According to r2SCAN+rVV10, Cl-covered Rh(111) at a coverage of 16.1 Cl atoms/nm², starting from the clean surface (surface unit cell of 0.75 nm²) (remark: a rebuilt layer, which a real surface needn't reach; r2SCAN+rVV10's magnetism here may be an artefact) has a mean QTAIM (Bader) atomic charge in the starting surface, surface Rh subsequently bonded to 1 added Cl of -0.04 e, a post-modification mean Bader charge of surface Rh bound to 1 added Cl of 0.17 e, an average backbond length to Rh before the modification for surface Rh bound to 1 of the added Cl (intact backbonds only) of 2.668 Å and a mean interatomic distance along intact Rh–Rh back bonds in the modified surface, for surface Rh binding 1 added Cl of 2.670 Å.
According to r2SCAN + one-dimensional multiphonon theory with HSE06 coupling, Cu on Al's site in α-Al2O3 in R-3c (net spin 1 μB at charge -1 and 0 μB at charge -2) (remark: such values missed their lab check badly, and real capture can be far faster) has a σ$_n$(T = 300 K) for direct multiphonon capture of an electron at a defect of charge -1 of 2.8e-22 cm².
At the r²SCAN level, Ba/Nb co-substituted Pca2₁ HfO$_2$ (Ba on 6.25% of cation sites, Nb on 12.5% of cation sites) (σ = 0, single SQS configuration, Hf$_{26}$Nb$_4$Ba$_2$O$_{64}$) shows an average clamped static dielectric constant of 26.5, an ε$_a$ at fixed strain (static, long axis) of 23.2, a static dielectric constant along b at fixed strain of 29.5 and a static dielectric constant along the polar c axis at fixed strain of 26.8.
At the harmonic transition-state theory on rev-vdW-DF2 level, the reaction C2H6* → 2 CH3* on W(110) (remark: this method missed its lab check on barriers; only an estimate, as no saddle converged) shows a log10 of the forward rate coefficient in s⁻¹ at 200 °C of 0.5, a log10 of the forward rate coefficient in s⁻¹ at 300 °C of 2.7, a log10 of the forward rate coefficient in s⁻¹ at 400 °C of 4.3, a log10 of the reverse rate constant in s⁻¹ at 300 °C, per site at unit coverages of -5.1 and a log10 of the reactive sticking probability at 300 °C of -9.4.
At the PBEsol on HSE06 geometries level, C on the O site paired with Nb on the Zr site (CO–NbZr) in monoclinic ZrO$_2$ in P2$_1$/c (charge -2, spin 1/2, on the O site with 4 Zr at a mean 2.21 Å, about C1 symmetry, nucleus: Zr with 7 O at 2.06 to 2.27 Å, 3.46 Å from the atom with the most spin) (remark: hardly checked against measurements for such a metal; the isotropic part is numerically unsure by about 3 MHz; the isotropic part lacks core polarization) shows a ⁹¹Zr isotropic hyperfine coupling constant of -7.20 MHz.
According to B3LYP-D4/C-PCM with no outer waters, [Hf(C$_3$H$_6$NO$_3$)(OH)$_3$(H$_2$O)](aq) (distorted octahedral, singlet, ligand bound by 1 alcohol O and 1 carboxyl O, protonated at amine N; ligand, in any protonation state: L-serinate) has a r(O–H) for the most positive H of 0.972 Å, a ZPE correction of 433.1 kJ mol⁻¹ and a number of atoms directly bonded to the hafnium atom of 6.
At the rev-vdW-DF2 level, an ordered monolayer of C6H6O (R-OH → RO* + H*, R = phenyl, H* on a surface anion) on bare rutile TiO2(110) (5.23 molecules per nm², 2 per cell) (remark: this kind of calculation missed its lab check; sensitive to the slab's thickness; not every molecule is bonded to the surface; protons moved, so the layer isn't quite the equation's product) shows a film thickness from the topmost atom of the uncoated substrate to the topmost atom of the monolayer, ignoring hydrogen of 5.5 Å.
According to PBEsol, the band of the symmetric Si-C stretch of CH3 bonded to Si (one mode per cell) at the reacting site after the step O-H* + SiMe3(NMe2) → O-SiMe3* + HNMe2 on TiN(111):O (full layer at next-N sites) with H on 1 in 3 O (0.9 nm² supercell) (remark: such values missed their lab check in r2SCAN+rVV10; an idealized termination; the product may have lower forms) has a harm. freq. of 617 cm^-1.
At the PBEsol level, the band of the bend of CH bonded to two C and Hf (mixed with the Si-O stretch of OH bonded to Si; the 4th highest in wavenumber of 5 such; 5 modes per cell) at the reacting site after the step O-Hf(C5H5)2Cl* + H2O → O-Hf(C5H5)2(OH)* + HCl (earlier: HfCp2Cl2 binds at O-H and loses Cl as HCl) on hydroxylated α-cristobalite SiO$_2$(101) (single silanols, 4.9 OH/nm²) (1.6 nm² supercell) (remark: not checked against measurements; another conformer than in r2SCAN+rVV10; the product may have lower forms) shows an integrated IR absorption intensity per cell, polarised along the surface normal of 36 km/mol.
According to HSE06 ΔSCF on r2SCAN geometries, an In atom (with a share of the trapped electrons; neighbours O at 2.08, 2.14 and 2.17 Å; nearest metal In at 2.93 Å; 5.39 Å from the defect) at interstitial H (charge -1; as a hydroxyl; nearest metals Ga at 2.5 Å, In at 2.6 Å, In at 2.6 Å, Ga at 2.6 Å and In at 3.1 Å) in non-crystalline In–Ga–Zn oxide with [In]:[Ga]:[Zn] = 3:1:1 (remark: not checked against measurements; a learned potential made the glass; metals trap two of the electrons, and in HSE06 such forms are almost never as stable as charge +1; without the cell's charged background, about 0.2 eV higher per unit of positive charge) has an In 3d binding energy relative to the average for indium in the defect-free film of -0.07 eV.
At the HSE06 on r2SCAN+rVV10 geometries level, a free-standing (112) film of 8 cation layers cut from tetragonal (P42/nmc) HfO2 (indexed on a 3.6 × 3.6 × 5.2 Å cell, with 1 × (O replaced by NH) on each face per 36 Å² cell) (remark: not checked against measurements; it may have no barrier to the lower form; sensitive to the arrangement of H; only metastable; the k-mesh can miss a band edge) shows a χ (bulk CBM, two-surface average) of 0.92 eV.
According to r2SCAN on r2SCAN+rVV10 geometries, 2H-WSe2 (P63/mmc) with Sb on 2.08% of the Se sites (6.7×10²⁰ cm⁻³) (bulk layered crystal, periodic array of neutral dopants, at the undoped r2SCAN+rVV10 lattice, no spin-orbit coupling) (remark: not checked against measurements) has a free holes per dopant of 1.
At the harmonic transition-state theory on rev-vdW-DF2 level, the reaction MoH2Cp2* → MoH2(Cp)* + (Cp)* on Mo(321) precovered with 1.8 (Cp) per nm² (1.67 nm² surface supercell) (remark: this method missed its lab check on clean surfaces' barriers; an adsorbate's ring lies on the surface, and has nearly left its metal; an adsorbed state may be short-lived; it may split as it lands; the barrier may be far too high, as the path may not begin at the reactant's lowest pose; may be too fast, as any rise to the separated fragments isn't counted) shows a log10 of the forward rate coefficient in s⁻¹ at 200 °C of 6.2, a log10 of the forward rate coefficient in s⁻¹ at 300 °C of 7.3 and a log10 of the forward rate coefficient in s⁻¹ at 400 °C of 8.1.
According to HSE06, Hf on Al's site in wurtzite AlN in P63mc (charge -1, spin 1, about Cs symmetry, nucleus: Al with 4 N at 1.81 to 1.90 Å, 3.24 Å from the atom with the most spin, mean of 2 alike) (remark: the ground state is unsure; the sign means little, as η is near 1) has a ²⁷Al quadrupolar coupling constant of 3.52 MHz and a η$_{EFG}$ of 1.
According to PBEsol, diffusion of the interstitial F in bulk θ-CuAl2 (remark: the same calculation in r2SCAN missed its lab check) has an E$_m$ of 0.24 eV.
According to B3LYP-D4/C-PCM with 12 explicit outer waters, [Cr(C$_2$O$_4$)$_2$(H$_2$O)$_2$]⁻(aq) (octahedral, quartet, ligand bound by 4 carboxyl O; ligand, in any protonation state: oxalate) has a mean coordination bond length ⟨Cr–O(carboxyl)⟩ of 1.980 Å, a mean Cr–O(H2O) bond length of 2.003 Å, a number of hydrogen bonds donated to outer-sphere water molecules of 4 and a number of H-bonds accepted from outer-shell waters of 5.